Computed values

(100)-oriented tetragonal ordered ZnS₀.₄Se₀.₆ surface [I4̄m2], 6.0 Å film by PBE+D4 → ionization energy 5.64 eV
SrPbHf2O6 [I-42m], (100) surface, 11.4 Å film by WC → ionization energy 5.58 eV
(112̄0)-oriented trigonal ordered Cd₀.₂₅Zn₀.₇₅S₀.₅Se₀.₅ surface [P3m1], 10.0 Å film by revPBE → ionization energy 5.67 eV
ordered AlSe₀.₅S₀.₅, Cd replacing Al (next to 1 Al and 3 S) in a sheet, 7.14% Cd by DFT-LDA (remark: doubtful) → ionization energy 5.83 eV
(112̄0)-oriented ferroelectric LiNbO₃ surface, 5.1 Å film by DFT (PBEsol) → ionization energy 6.36 eV
1T-HfSe₂ [P3̄m1], 2D form, 2 layers by DFT (PBE) → ionization energy 5.45 eV
tetragonal CaBiS₂F [P4/nmm], 2D form, 2 layers by PBE+D3 → ionization energy 4.93 eV
GeSiO4 [Cmmm], (100) surface, 9.2 Å film by PBE+D3 → ionization energy 7.68 eV
BiSb [R3m], (11-20) surface, 9.0 Å film by HSE06@PBE → ionization energy 4.47 eV
LaScTe3 [P3m1], sheet, 2 layers by DFT-LDA (remark: doubtful) → ionization energy 4.48 eV
wolframite-type ScTaO4 [P2/c], (001) surface, 5.1 Å film by DFT-LDA → ionization energy 7.11 eV
GaAlO₃, thin (0001)-oriented layer, about 9 Å thick by BLYP → ionization energy 6.41 eV
(101̄0)-oriented trigonal BaCa₂F₆ surface [P3̄m1], 7.0 Å film by HSE06@PBE → ionization energy 9.04 eV
(110)-oriented CsCl-type RbBr surface [Pm3̄m], 11.5 Å film by PBE0@PBE → ionization energy 6.51 eV
(101̄0)-oriented GaN surface, 11.0 Å film by DFT (PBEsol) → ionization energy 5.74 eV; vs experiment: GaN (P63mc): ionisation energy 7.5 eV (p-type; sum of electron affinity and band gap)
hafnon (HfSiO₄), (110) surface, 7.0 Å film by DFT-LDA → ionization energy 8.04 eV
(010)-oriented monoclinic HfTi₂Si₃C₆ surface [Cm], 14.5 Å film by DFT (PBE) → ionization energy 4.19 eV
monoclinic ordered Sn₀.₇₅Ge₀.₂₅Se₂ [P2/m], 2D form, 1 layer by r²SCAN+D3(BJ) → ionization energy 6.18 eV
(112̄0)-oriented trigonal ordered Cd₀.₅Zn₀.₅Te surface [P3m1], 6.7 Å film by HSE06@PBE → ionization energy 5.95 eV
hexagonal BN [P6̄m2], 2D form, 3 layers by DFT-LDA → ionization energy 6.04 eV
(100)-oriented orthorhombic LiGaS₂ surface [Pna2₁], 9.8 Å film by HSE06@PBE → ionization energy 6.82 eV
(010)-oriented orthorhombic CdHgZnTe₃ surface [Imm2], 4.6 Å film by HSE06@PBE → ionization energy 5.68 eV
rhombohedral ordered ZrNCl₀.₅Br₀.₅ [R3m], 2D form, 3 layers by PBE+D3(BJ) (remark: doubtful) → ionization energy 6.58 eV
(112̄0)-oriented rhombohedral ordered GaP₀.₄As₀.₆ surface [R3m], 4.0 Å film by DFT (PBE) → ionization energy 5.36 eV